Calculations on a C atom (in a molecule with no bond to the surface; bonded to 2 H, O and C; one of 3 alike) of intact adsorbed (3-aminopropyl)triethoxysilane on amorphous SiO2 bearing 4.1 silicon-bound CH3 groups per square nanometer (areal coverage of 0.69 per square nanometer) with PBEsol ΔSCF on r2SCAN+rVV10 geometries (remark: not checked against measurements; one small patch, and a learned potential made the glass) yield a core-level C 1s binding-energy shift (relative to C bonded to 2 H, O and C in gaseous APTES) of -0.25 eV. Calculations on the gas-phase reaction Si(OMe)4 + H2O → Si(OH)(OMe)3 + MeOH with r2SCAN-D4//PBE0-D3(BJ) (remark: not checked against measurements; the barrier from the reactants' complex may be much higher) yield an enthalpy of activation at 298 K (one step, relative to separated reactants) of 76.7 kJ/mol. Calculations on a Ga atom (bonded to 4 O at 1.79 to 1.86 Å) in amorphous gallium zinc oxide with an atomic Ga:Zn ratio of 1:2 (quenched structure 2, no defects) with r2SCAN with semicore states (remark: such values missed their lab check; a learned potential made the glass) yield a gallium-71 quadrupolar coupling C_Q of -13.0 MHz. With HSE, we obtain for Co_i in m-hafnium oxide (overall spin moment 0 μB when the defect charge is -1, 1 μB when it is -2) (remark: one charge is never the lowest (negative U)) a mass-weighted lattice relaxation ΔQ between the -1 and -2 charge states of 7.09 amu^½ Å and a maximum atomic displacement between charge states -1 and -2 of 0.90 Å. With transition-state theory on rev-vdW-DF2//r2SCAN+rVV10, we obtain for the reaction Ru(tmm)(CO)3 → Ru(tmm)(CO)2* + CO (Ru(tmm)(CO)3 = tricarbonyl(trimethylenemethane)ruthenium) at a full inhibitor layer of 3-hexyne (bound by hexyne + H* → C6H11*; 3.0 per nm²) on m-ZrO2(-111) hydroxylated with 4.5 bridging OH nm⁻² (supercell area 1.33 nm², p_gas = 10 Pa) (remark: not checked against measurements; from a constrained structure, not a true saddle; the final products' energy is unknown; with estimated vibrations) a base-10 logarithm of the per-site net rate in s⁻¹ at 150 °C, assuming no competing reactions of -49.5, a base-10 logarithm of the per-site net rate in s⁻¹ at 250 °C, assuming no competing reactions of -40.2 and a base-10 logarithm of the per-site net rate in s⁻¹ at 350 °C, assuming no competing reactions of -33.8. Calculations on HfO2:Sc (Pca2₁, 6.25% cation-site substitution, 1.56% of O sites vacant for charge balance) (film orientation (001), biaxial strain +1%, alloy model: one Hf30Sc2O63 SQS, domain state: single, tensor axes: 1 = long axis, 3 = P direction from the fluorite reference) with DFT-LDA (remark: not checked against measurements) yield an e33 of -1.59 C/m², an e31 of -1.47 C/m², an e32 of -1.32 C/m², an e15 of -0.25 C/m² and an e24 of 0.61 C/m². With r²SCAN, we obtain for the Si_Hf–H_i pair in zircon-type hafnium silicate (charge +1, C1 symmetry, atom: the defect's H, with 1 O as neighbours) a highest single-atom vibrational wavenumber with all other atoms frozen of 3033 cm-1, a middle principal Einstein frequency of the atom with the rest of the lattice held fixed of 1182 cm-1 and a single-atom vibrational frequency in the softest direction with all other atoms frozen of 681 cm-1. With ωB97M-V//r2SCAN+rVV10, we obtain for butanethiol adsorbed on amorphous InGaZnO4 surface bearing 6.9 OH groups per nm² (simulation cell cross-section 1.16 nm²) (remark: not checked against measurements; one patch of a glass that a learned potential made; the slab has a lower form) an E_ads of the molecule (negative = bound) of -0.94 eV. With LAK on r2SCAN geometries, we obtain for an In atom (bonded to 6 O; to 5 O without the defect; 3.78 Å from the defect) at an O vacancy holding one H (charge -1; as H on metal; the missing O was bonded to 3 In; nearest metals In at 1.9 Å, In at 2.2 Å, In at 2.4 Å, In at 2.5 Å and Ga at 3.6 Å) in amorphous 5:1:6 indium-gallium-zinc oxide (remark: such values missed their lab check, which had only other elements; a learned potential made the glass; it may ionize in a larger cell; metals trap two of the electrons, and in HSE06 such forms are almost never as stable as charge +1; includes a lasting rearrangement of the glass) a C_Q(¹¹⁵In) of -123 MHz. With ωB97M-V//r2SCAN+rVV10, we obtain for the reaction [C6H6N]* + GaMe3 → Me* + [C6H6N]GaMe2 (GaMe3 = trimethylgallium) at a full inhibitor layer of aniline (bound by aniline + OH* → C6H6N* + H2O; 4.5 per nm²) on amorphous Al2O3 surface bearing 7.2 OH groups per nm² (simulation cell cross-section 1.11 nm²) (remark: not checked against measurements; from a constrained structure, not a true saddle; one patch of a glass that a learned potential made; the slab has a lower form) a transition-state level, with the zero of energy at the separated reactants of 1.94 eV and a reaction barrier from the adsorbed state of 2.40 eV. With transition-state theory on optB88-vdW//r2SCAN+rVV10, we obtain for TaCl5 adsorbed on a full inhibitor layer of aniline (bound by aniline → C6H6N* + ½ H2; 1.9 per nm²) on Ru(0001) (clean surface) (simulation cell cross-section 1.57 nm²) (remark: not checked against measurements; the inhibitors move aside, over an unknown barrier; with estimated vibrations) an Arrhenius activation energy of molecular desorption at 400 °C of 2.28 eV, a common logarithm of k_des in s⁻¹ for the molecularly adsorbed species leaving intact at 250 °C of -3.9, a common logarithm of k_des in s⁻¹ for the molecularly adsorbed species leaving intact at 400 °C of 1.0 and a common logarithm of k_des in s⁻¹ for the molecularly adsorbed species leaving intact at 550 °C of 4.1. Calculations on LiCu2Si (Fm-3m) (orientation-averaged, single crystal, diffuse surface scattering (p = 0)) with RPBE + a Boltzmann size-effect model (remark: not checked against measurements; its bulk resistivity comes from a calculation that missed its lab check) yield a ρ_film (5 nm, 295 K) of 14.5 micro-ohm cm, a ρ_film (10 nm, 295 K) of 10.4 micro-ohm cm, a ρ_film (20 nm, 295 K) of 8.20 micro-ohm cm and a ρ_film (50 nm, 295 K) of 6.79 micro-ohm cm. With a collision-limit estimate on PBE0-D3(BJ), we obtain for the gas-phase reaction [GeF2]2 → 2 GeF2 (remark: not checked against measurements) an upper limit of log10 k∞ (k∞ in s⁻¹) at 200 °C of 8.4, an upper limit of log10 k∞ (k∞ in s⁻¹) at 300 °C of 10.0 and an upper limit of log10 k∞ (k∞ in s⁻¹) at 400 °C of 11.2. With transition-state theory on optB88-vdW//r2SCAN+rVV10, we obtain for MoO2Cl2 adsorbed on a full inhibitor layer of hexanethiol (bound by HexSH → C6H13S* + ½ H2; 5.6 per nm²), less one molecule per cell, on pristine TiN(100) (simulation cell cross-section 1.78 nm²) (remark: not checked against measurements; with estimated vibrations) an Arrhenius activation energy of molecular desorption at 400 °C of 2.90 eV, a common logarithm of k_des in s⁻¹ for the molecularly adsorbed species leaving intact at 250 °C of -8.8, a common logarithm of k_des in s⁻¹ for the molecularly adsorbed species leaving intact at 400 °C of -2.6 and a common logarithm of k_des in s⁻¹ for the molecularly adsorbed species leaving intact at 550 °C of 1.4. With r2SCAN + Kubo-Greenwood on PBEsol geometries, we obtain for vacancies created by randomly removing Ru atoms in ruthenium monosilicide (Pm-3m) (11.8 defects per 100 lattice sites, i.e. 24% of the Ru sublattice, static lattice, directionally averaged) (remark: not checked against measurements) a ρ_res of 109 micro-ohm cm and a concentration-normalised residual resistivity of the defects of 9.2 μΩ cm per % of sites. With HSE06 ΔSCF on r2SCAN+rVV10 geometries, we obtain for a C atom (in C2H6N; bonded to 3 H and N; one of 2 alike) of reacted SiH(NMe2)3 (split into C4H13N2Si (on Si) and C2H6N (on Si)) on adsorbate-free Si(100) with buckled Si-Si dimers in a p(2×2) arrangement (areal coverage of 0.85 per square nanometer) (remark: not checked against measurements; other products may be lower) a C 1s binding energy shift with respect to C bound to 3 H and one N in gaseous tris(dimethylamino)silane of -0.43 eV. Calculations on a C atom (bonded to 3 H and Al, and to Mo of the surface) of intact adsorbed AlMe2(OiPr) on bare Mo(110) (coverage 0.89 per nm²) with r2SCAN ΔSCF on r2SCAN+rVV10 geometries (remark: not checked against measurements; at best metastable, as a reacted form is lower) yield a ΔBE (C 1s, adsorbate-free surface WF added) vs. C bonded to 3 H and Al in the gas-phase DMAI monomer, AlMe2(OiPr) of -1.47 eV, an initial-state part of the C 1s shift (relative to C bonded to 3 H and Al in gaseous AlMe2(OiPr), after adding the adsorbate-free surface's work function) of 1.56 eV and a final-state (screening) part of the C 1s shift (relative to C bonded to 3 H and Al in gaseous AlMe2(OiPr), after adding the adsorbate-free surface's work function) of -3.03 eV. With r2SCAN+rVV10, we obtain for Fe_Zn in zinc telluride a no. of unpaired e⁻ (charge +1) of 5, a no. of unpaired e⁻ (charge 0) of 4, a no. of unpaired e⁻ (charge -1) of 3, a Fe local moment for q = +1 (PAW sphere) of 3.61 μB, a Fe local moment for q = 0 (PAW sphere) of 3.38 μB and a Fe local moment for q = -1 (PAW sphere) of 2.76 μB. Calculations on the gas-phase dissociative ionization e⁻ + IrCp(CO)(PMe3) → IrCp(CO) + PMe3⁺ + 2 e⁻ with r2SCAN-D4//ωB97X-D3(BJ) (remark: not checked against measurements; a ground state's spin is unsure) yield a minimum energy thermochemically required for the reaction at 0 K of 10.62 eV. Calculations on Na_Ga in monoclinic gallium oxide (charge -1, spin 1/2, on the Ga site with 6 O at a mean 2.00 Å, about C1 symmetry, nucleus: O with 2 Ga at 1.77 to 1.78 Å and 1 Na at 2.11 Å, 3.18 Å from the atom with the most spin) with HSE (remark: the sign means little, as η is near 1) yield an eQV_zz/h at the ¹⁷O nucleus of -5.21 MHz and an asymmetry parameter η of 1. With GGA-PBEsol, we obtain for interstitial C at the coincidence interface of tetragonal MoSi2(110) with β-Si3N4(0001) (area per solute 0.53 nm², supercell with 3:1 surface cells, rotation angle 29.9°, in-plane strains in Si3N4 of 3.1% and 2.8%) (remark: not checked against measurements; an idealized interface, with no sites tried inside the Si3N4) a lowest segregation energy relative to an interstitial site in bulk MoSi2 (negative = favored) of -4.39 eV. With r2SCAN-D4//ωB97X-D3(BJ), we obtain for the protonolysis reaction AlH(CH3)2(g) + N2H4(g) → Al(NH2NH)(CH3)2(g) + H2(g) an enthalpy of reaction at 298 K of -98.7 kJ/mol. With r2SCAN+rVV10, we obtain for (001)-oriented polar orthorhombic Hf0.5Zr0.5O2 (space group Pca2_1) between short-circuited tungsten-terminated WN(0001) electrodes (8-cation-layer film, cation-ordered, WN electrodes (NiAs structure) strained to the film's lattice, monodomain, sharp interfaces, polarization referenced to the cubic fluorite phase) (remark: not checked against measurements) an algebraically smaller principal strain of the electrode made commensurate with the film (compression negative) of -7.2 % and a major principal strain imposed on the electrode to fit the film (positive in tension) of 2.9 %. Calculations on the reaction Hf(NMe2)4 → C8H23HfN4* + H* (by C-H scission; Hf(NMe2)4 = tetrakis(dimethylamido)hafnium) on bare C54-phase TiSi2(001) (simulation cell cross-section 1.57 nm²) with optB88-vdW//r2SCAN+rVV10 (remark: not checked against measurements; the slab has a lower form) yield a reaction energy before product desorption, relative to the separated reactants of -2.52 eV.